When inward transport of B at the Si-terminated RhSi(011) surface (MnP structure type) (b<a<c axes, B at 1.3 atoms per nm², from the minimum-energy site in the 0–2.15 Å depth range to the minimum-energy site in the 2.15–4.3 Å depth range) is calculated with RPBE on rescaled rev-vdW-DF2 geometries (remark: not checked against measurements; metastable, as a structure with a displaced host atom lies lower), the overall barrier (without zero-point energy) is 1.30 eV.

When a germanium–vacancy defect pair (Ge_C–V_C) in cubic diamond (carbon) (charge 0, spin 1, about D3d symmetry, nucleus: C with 3 C at 1.51 to 1.53 Å and 1 Ge at 2.02 Å, with the most spin, mean of 6 alike) is calculated with HSE06, the principal ¹³C hyperfine value (smallest in size) is 32.0 MHz, the principal ¹³C hyperfine value (middle in size) is 32.1 MHz, the principal ¹³C hyperfine value (largest in size) is 74.1 MHz and the core-polarization part of the isotropic ¹³C hyperfine coupling is -15.9 MHz.

We ran HSE06-D3(BJ)//r²SCAN+rVV10 with a CCSD(T) cluster correction on the reaction O-H* + POCl3 → O-POCl2* + HCl (first ligand exchange) on OH-terminated α-cristobalite SiO2(101) with 4.9 OH nm⁻² as single silanols (1.63 nm² supercell) (remark: not checked against measurements) and found that its adsorption energy before reaction (negative if bound) is -0.73 eV, its reaction energy (from the separated reactants to the separated products) is -1.10 eV, its reaction energy (from the separated reactants to the adsorbed products, before desorption) is -1.44 eV and its desorption energy of the gaseous product is 0.34 eV.

We ran PBEsol on r²SCAN geometries on vacancy-assisted sodium migration in Pd2Si (dipalladium silicide) (P-62m, no. 189) (Pd-site substitutional–vacancy pair, vacancy also on the Pd site) (remark: not checked against measurements) and found that its solute-vacancy binding energy (positive if they attract) is 0.10 eV.

We ran DD-PBE0 on HSE06 geometries on an aluminum–zirconium defect pair (Al_Y–Zr_Y) in cubic yttrium sesquioxide (charge 0, spin 1/2, on the Y site with 6 O at a mean 2.28 Å and the Y site with 6 O at a mean 2.28 Å, about C1 symmetry, nucleus: Y with 6 O at 2.26 to 2.34 Å, 3.85 Å from the atom with the most spin) (remark: hardly checked against measurements for such a metal; the orbital term is left out, and may be large; the isotropic part lacks core polarization) and found that its isotropic ⁸⁹Y hyperfine coupling a is -20.0 MHz and its axial ⁸⁹Y hyperfine coupling b (A∥ = a + 2b) is -1.01 MHz.

When a chlorine–magnesium defect pair (Cl_C–Mg_Si) in 4H-carborundum (P63mc, no. 186) (4H, q = +1, sites: C (4 Si at 1.89 Å) and Si (4 C at 1.89–1.90 Å)) is calculated with r²SCAN, the Bader charge of C (mean over 3 atoms 2.5 Å from the defect's centre) is -2.75 e, the Bader charge of Si (mean over 2 atoms 2.8 Å from the defect's centre) is 2.71 e, the Bader charge of Si (one atom 2.9 Å from the defect's centre) is 2.72 e, the Bader charge of C (one atom 3.3 Å from the defect's centre) is -2.74 e, the Bader charge of Si (mean over 2 atoms 3.6 Å from the defect's centre) is 2.75 e and the Bader charge of Si (one atom 3.7 Å from the defect's centre) is 2.73 e.

We ran ωB97M-V//ωB97X-D3(BJ) on the gas-phase dissociative ionization e⁻ + SbMe2(NEt2) → SbMe2 + NEt2⁺ (rearranged) + 2 e⁻ (remark: not checked against measurements) and found that its thermochemical threshold energy at 0 K is 7.27 eV.

We ran RPBE on Ru-site Mg at the commensurate RuAl(110)/TiN(111) heterointerface, Ti-terminated on the TiN side (1.64 nm² of interface per solute atom, surface cell ratio 13:21, relative rotation 11.3°, residual TiN strain 1.7% / -1.2%) (remark: not checked against measurements; an idealized interface, with no sites tried inside the TiN) and found that its segregation energy from a substitutional site in bulk RuAl (negative if bound) (most stable site) is -0.07 eV.

When the reactant complex of the gas-phase insertion RuCl2(CO)3 + SiCl2 → Ru(SiCl3)Cl(CO)3 (singlet) is calculated with ωB97X-D3(BJ), the Ru-Cl distance (bond that the reaction breaks) is 2.43 Å, the Ru-Cl Mayer bond order (bond that the reaction breaks) is 0.59, the Ru-Si distance (bond that the reaction forms) is 3.32 Å, the Ru-Si Mayer bond order (bond that the reaction forms) is 0.00, the Si-Cl distance (bond that the reaction forms) is 2.34 Å and the Si-Cl Mayer bond order (bond that the reaction forms) is 0.64.

We ran harmonic transition-state theory on r²SCAN+rVV10//rev-vdW-DF2 on the reaction OCHCH2CO* → CHCH2CO* + O* on Ir(100) (remark: the same calculation in rev-vdW-DF2 missed its lab check on barriers) and found that its log10 of the forward rate constant in s⁻¹ (200 °C) is 6.7, its log10 of the forward rate constant in s⁻¹ (300 °C) is 7.8, its log10 of the forward rate constant in s⁻¹ (400 °C) is 8.6 and its log10 of the backward rate constant in s⁻¹ (300 °C, per site at unit coverages) is 4.9.

We ran HSE06 on a nitrogen interstitial in ordered AlSb0.75As0.25 (P-43m, no. 215) (ordered phase of the alloy) and found that its distance from the N atom to its nearest neighbour, Al (charge +1) is 1.84 Å, its distance from the N atom to its nearest neighbour, Al (charge 0) is 1.82 Å, its distance from the N atom to its nearest neighbour, Al (charge -1) is 1.79 Å and its distance from the N atom to its nearest neighbour, Al (charge -3) is 1.91 Å.

We ran r²SCAN on an O atom (bonded to 1 Ga and 3 Zn; 3.47 Å from the defect) at interstitial H (charge +1; as a hydroxyl; nearest metals Zn at 2.4 Å, Zn at 2.4 Å, Zn at 2.5 Å, Zn at 2.6 Å and Zn at 2.8 Å) in amorphous Ga-Zn mixed oxide with a molar Ga-to-Zn ratio of 1:5 (remark: such values missed their lab check; a learned potential made the glass; includes a lasting rearrangement of the glass) and found that its quadrupole coupling C_Q of ¹⁷O is 2.84 MHz and its field-gradient asymmetry η is 0.21.

When a Ga atom (neighbours O at 1.83, 1.84, 1.89 and 1.91 Å; nearest metal Zn at 3.09 Å; 4.34 Å from the defect) at an O vacancy with one H 2.1 Å away (charge 0; as H on metal; the missing O was bonded to 1 Ga and 3 Zn; the metals nearest to the vacant site are Ga at 1.7 Å, Zn at 2.1 Å, Zn at 2.4 Å, Zn at 2.4 Å and Zn at 3.3 Å) in amorphous Ga-Zn mixed oxide with a molar Ga-to-Zn ratio of 1:2 is calculated with HSE06 on r²SCAN geometries (remark: a learned potential made the glass; it may ionize in a larger cell; this form is never the stable one in HSE06), the net s spin on the atom (in its PAW sphere) is 0.006 electrons, the net p spin on the atom (in its PAW sphere) is 0.004 electrons and the net d spin on the atom (in its PAW sphere) is 0.001 electrons.

We ran PBEsol ΔSCF on HSE06+D3(BJ) geometries on an O atom (bonded to 2 Hf at 1.92 to 1.98 Å with an angle of 116°; 2.4 Å from the defect's centre; 1.2 Å into the amorphous HfO2 from the interface) at an O vacancy (charge +1; spin moment 1 μB; 3.2 Å into the amorphous HfO2 from the interface) in a stack of a-HfO2/ML-WS2 (remark: atoms' shifts narrowly missed their lab check; one small model of the interface; the mean of any spin-split line) and found that its core-level O 1s binding-energy shift (relative to the same atom without the defect) is 0.52 eV.

We ran r²SCAN+rVV10 on the band of the scissor of NH2 bonded to Al (the lower in wavenumber of 2 such; 2 modes per cell) at the reacting site after the step N-H* + N-Hf(NH2)3* → (N)2Hf(NH2)2* + NH3 (earlier: HfCl4 binds at N-H and loses Cl as HCl, then NH3 replaces the grafted group's Cl with NH2, releasing HCl (three times)) on AlN(10-10), with one NH2 on each top Al and one H on each top N (0.9 nm² cell) (remark: the product may have lower forms) and found that its harmonic wavenumber (intensity-weighted mean) is 1506 cm-1 and its harmonic wavenumber with D in place of H is 1122 cm-1.

When a single Ru adatom on bare rutile TiO2(110) is calculated with rev-vdW-DF2 (remark: the same calculation in r2SCAN+rVV10 missed its lab check on barriers; the adatom is metastable, as it's lower once it enters or rearranges the surface; assumes that the spin changes freely along the path; depends on the slab's thickness), the hopping diffusion barrier in the easiest direction is 0.287 eV.